Calculations on the (110) surface of chalcopyrite GaCuTe$_{2}$ (#122) (d$_{slab}$ = 8.6 Å) with PBEsol (remark: doubtful: it includes the strain energy of another functional's geometry) yield a surface energy of 0.39 J/m2.

With PBE, we obtain for the (010) surface of orthorhombic Cu$_{2}$Ni (#71) (d$_{slab}$ = 5.4 Å) a surface energy of 1.77 J/m2.

With PBE, we obtain for the (110) surface of Li2VO2F (C2/m) (7.9 Å film) (remark: doubtful: it includes the strain energy of another functional's geometry) a surface energy of 1.02 J/m2.

Calculations on the (110) surface of tetragonal SnCuP$_{2}$ (#122) (d$_{slab}$ = 3.9 Å) with PBE yield a surface energy of 0.63 J/m2.

With rev-vdW-DF2, we obtain for the (11$\bar{2}$0) surface of trigonal ZnCd$_{2}$Te$_{3}$ (#156) (d$_{slab}$ = 4.6 Å) (remark: doubtful: it includes the strain energy of another functional's geometry) a surface energy of 0.28 J/m2.

Calculations on the (111) surface of cubic Sn$_{3}$Y (d$_{slab}$ = 10.7 Å) with r²SCAN yield a surface energy of 0.42 J/m2.

Calculations on the (11-20) surface of NiAl3 (R-3m) (5.6 Å film) with EAM (force field) yield a surface energy of 1.31 J/m2.

Calculations on the (11$\bar{2}$0) surface of rhombohedral GaInNSb (#160) (d$_{slab}$ = 3.9 Å) with LDA yield a surface energy of 0.40 J/m2.

With LDA, we obtain for the (11$\bar{2}$0) surface of rhombohedral Al$_{2}$In$_{3}$P$_{3}$As$_{2}$ (#160) (d$_{slab}$ = 8.3 Å) (remark: doubtful: it includes the strain energy of another functional's geometry) a surface energy of 0.76 J/m2.

Calculations on the (110) surface of ScAg2Al (Fm-3m) (9.2 Å film) with PBEsol yield a surface energy of 1.38 J/m2.

Calculations on the (001) surface of cubic PtZn (#198) (d$_{slab}$ = 4.9 Å) with PET-OMat-S (machine-learned potential) yield a surface energy of 1.13 J/m2.

Calculations on the (100) surface of tetragonal BaTeS$_{2}$ (#113) (d$_{slab}$ = 3.6 Å) with r²SCAN yield a surface energy of 0.45 J/m2.

Calculations on the (11$\bar{2}$0) surface of hexagonal Ni$_{2}$PAs (#187) (d$_{slab}$ = 5.2 Å) with PET-OMat-S (machine-learned potential) yield a surface energy of 0.89 J/m2.

With LDA, we obtain for the (100) surface of orthorhombic Zn$_{3}$S$_{2}$Se (#44) (d$_{slab}$ = 3.8 Å) a surface energy of 0.51 J/m2.

Calculations on the (100) surface of Pb2SSe (P4/nmm) (4.3 Å film) with PBEsol yield a surface energy of 0.25 J/m2.

Calculations on the (11$\bar{2}$0) surface of trigonal AlB$_{2}$N$_{3}$ (#156) (d$_{slab}$ = 6.9 Å) with PBEsol yield a surface energy of 1.45 J/m2.

Calculations on the (11$\bar{2}$0) surface of rhombohedral Nb$_{2}$CN (#166) (d$_{slab}$ = 7.9 Å) with PBE yield a surface energy of 2.62 J/m2.

With LDA, we obtain for the (100) surface of Nb2MoN3 (Cmcm) (8.8 Å film) a surface energy of 2.93 J/m2.

With PBEsol, we obtain for the (11$\bar{2}$0) surface of rhombohedral CrNaSe$_{2}$ (#166) (d$_{slab}$ = 3.7 Å) a surface energy of 0.52 J/m2.

Calculations on the (001) surface of monoclinic GeSnO$_{4}$ (#14) (d$_{slab}$ = 7.7 Å) with r²SCAN yield a surface energy of 1.63 J/m2.

With PBE, we obtain for the (11-20) surface of Cs2PtCl3I3 (R3m) (8.0 Å film) a surface energy of 0.06 J/m2.

With PBE, we obtain for the (100) surface of NiPdGe2 (Pmn21) (7.1 Å film) a surface energy of 1.18 J/m2.

With r2SCAN+rVV10, we obtain for the (110) surface of rutile TiO$_{2}$ (d$_{slab}$ = 12.9 Å) a surface energy of 0.83 J/m2. Experimentally, TiO2 (rutile, P42/mnm) has a mean surface energy of 2.2 J/m² (surface enthalpy).

Calculations on the (100) surface of monoclinic Ti$_{2}$Nb$_{3}$HfC$_{6}$ (#12) (d$_{slab}$ = 6.6 Å) with PET-OMat-S (machine-learned potential) yield a surface energy of 1.57 J/m2.

With PBE, we obtain for the (11$\bar{2}$0) surface of rhombohedral TaSiC$_{2}$ (#160) (d$_{slab}$ = 8.0 Å) (remark: doubtful: it includes the strain energy of another functional's geometry) a surface energy of 1.98 J/m2.

Calculations on the (010) surface of CdHgZnS3 (Cm) (6.1 Å film) with PET-OMat-S (machine-learned potential) yield a surface energy of 0.32 J/m2.

With PBEsol, we obtain for the (110) surface of Ta2N (I41/amd) (4.6 Å film) a surface energy of 3.23 J/m2.

Calculations on the (11$\bar{2}$0) surface of trigonal Al$_{3}$CuAg (#156) (d$_{slab}$ = 6.3 Å) with SCAN (remark: doubtful: it includes the strain energy of another functional's geometry) yield a surface energy of 1.04 J/m2.

Calculations on the (010) surface of SnGe3Se2Te2 (Cm) (10.3 Å film) with r²SCAN (remark: doubtful: it includes the strain energy of another functional's geometry) yield a surface energy of 0.25 J/m2.

With r²SCAN, we obtain for the (100) surface of orthorhombic Mn$_{2}$YGeC (#63) (d$_{slab}$ = 7.4 Å) (remark: doubtful: it includes the strain energy of another functional's geometry) a surface energy of 1.92 J/m2.

Calculations on the (11-20) surface of In2GaAlN4 (P3m1) (8.4 Å film) with PET-OMat-S (machine-learned potential) yield a surface energy of 1.27 J/m2.

With PBE, we obtain for the (10-10) surface of Rb2SnF6 (P-3m1) (10.7 Å film) a surface energy of 0.15 J/m2.